Simulation summary

According to r2SCAN, scandium gallium silicide (Sc4Ga3Si) (Pmm2, #25) has a mean formation energy of a set of vacancies of 2.10 eV.
At the r2SCAN level, nickel silicide (Ni2Si3) (Pnma, #62) shows a mean formation energy of a set of vacancies of 1.37 eV.
At the r2SCAN level, the Mn-Ru compound Mn3Ru13 (Amm2, #38) shows a mean formation energy of a set of vacancies of 2.32 eV.
According to r2SCAN, zirconium silicide (Zr8Si) (I4/mmm, #139) has a mean formation energy of a set of vacancies of 2.00 eV.